Computed values

According to r²SCAN, Sb occupying an interfacial Si site in the coincidence-matched Si-terminated NiSi2(111)/Ta-terminated WC-type TaN(0001) heterostructure (most stable solute position, Γ = 1/0.88 atoms/nm², 7:12 interface supercell, twisted by 10.9°, TaN lattice strained -1% and -1%) (remark: an idealized interface, with no sites tried inside the TaN) has a minimum Sb-Ni distance from the solute of 2.54 Å, a minimum Sb-Si distance from the solute of 2.76 Å, a minimum Sb-Ta distance from the solute of 2.99 Å, a Bader charge of the Sb solute of -0.09 e and a Voronoi volume of the Sb solute of 17.8 Å³.